compound & space group & functional & result \\
\hline
Mg5Pt6Zn & Cmmm & r2SCAN meta-GGA & average QTAIM atomic volume of Mg 5.1 Å^3; average QTAIM atomic volume of Pt 24.3 Å^3; average QTAIM atomic volume of Zn 11.1 Å^3 \\
CaSnV2O8 & C2/m & r2SCAN meta-GGA & average QTAIM atomic volume of Ca 12.4 Å^3; average QTAIM atomic volume of Sn 9.8 Å^3; average QTAIM atomic volume of V 7.7 Å^3; average QTAIM atomic volume of O 16.4 Å^3 \\
La4IrPSe2 & P2/m & r²SCAN+rVV10 & average QTAIM atomic volume of La 22.6 Å^3; average QTAIM atomic volume of Ir 33.5 Å^3; average QTAIM atomic volume of P 31.9 Å^3; average QTAIM atomic volume of Se 34.0 Å^3 \\
ZrZn2Sn & P4/mmm & r2SCAN meta-GGA & average QTAIM atomic volume of Zr 15.6 Å^3; average QTAIM atomic volume of Zn 16.7 Å^3; average QTAIM atomic volume of Sn 23.4 Å^3 \\
BPSe4 & I-4 & r2SCAN meta-GGA & average QTAIM atomic volume of B 6.9 Å^3; average QTAIM atomic volume of P 15.4 Å^3; average QTAIM atomic volume of Se 29.2 Å^3 \\
AgTa(AsO4)2 & P-3m1 & r2SCAN meta-GGA & average QTAIM atomic volume of Ag 18.5 Å^3; average QTAIM atomic volume of Ta 8.8 Å^3; average QTAIM atomic volume of As 7.4 Å^3; average QTAIM atomic volume of O 15.3 Å^3 \\
β-strontium cyanamide & R-3m & r2SCAN meta-GGA & average QTAIM atomic volume of Sr 18.3 Å^3; average QTAIM atomic volume of C 8.4 Å^3; average QTAIM atomic volume of N 21.0 Å^3 \\
TiPd12Bi3 & P4/mmm & r2SCAN meta-GGA & average QTAIM atomic volume of Ti 9.7 Å^3; average QTAIM atomic volume of Pd 16.6 Å^3; average QTAIM atomic volume of Bi 18.9 Å^3 \\
CrCoNi2 & I-4m2 & r2SCAN meta-GGA & average QTAIM atomic volume of Cr 9.8 Å^3; average QTAIM atomic volume of Co 11.3 Å^3; average QTAIM atomic volume of Ni 11.5 Å^3 \\
Pd4Au3Zn & I4/mmm & r2SCAN meta-GGA & average QTAIM atomic volume of Pd 15.5 Å^3; average QTAIM atomic volume of Au 17.5 Å^3; average QTAIM atomic volume of Zn 11.3 Å^3 \\
BiNi2ScO6 & R3 & r²SCAN+U & average QTAIM atomic volume of Bi 12.8 Å^3; average QTAIM atomic volume of Ni 8.9 Å^3; average QTAIM atomic volume of Sc 8.6 Å^3; average QTAIM atomic volume of O 12.4 Å^3 \\
Mg30TiVO32 & P4/mmm & r²SCAN+U & average QTAIM atomic volume of Mg 4.5 Å^3; average QTAIM atomic volume of Ti 9.5 Å^3; average QTAIM atomic volume of V 9.3 Å^3; average QTAIM atomic volume of O 14.0 Å^3 \\
Tl2Te2O5 & P21/c & r²SCAN+rVV10 & average QTAIM atomic volume of Tl 28.6 Å^3; average QTAIM atomic volume of Te 17.8 Å^3; average QTAIM atomic volume of O 13.7 Å^3 \\
Y3Pt2Au & Cmmm & r2SCAN meta-GGA & average QTAIM atomic volume of Y 14.8 Å^3; average QTAIM atomic volume of Pt 28.9 Å^3; average QTAIM atomic volume of Au 28.3 Å^3 \\
ordered K0.5Li0.5MgBr3 & C2/c & r²SCAN+rVV10 & average QTAIM atomic volume of K 21.5 Å^3; average QTAIM atomic volume of Li 4.0 Å^3; average QTAIM atomic volume of Mg 6.6 Å^3; average QTAIM atomic volume of Br 45.5 Å^3 \\
ScTi2Ni2 & P4/mbm & r2SCAN meta-GGA & average QTAIM atomic volume of Sc 12.7 Å^3; average QTAIM atomic volume of Ti 11.8 Å^3; average QTAIM atomic volume of Ni 19.9 Å^3 \\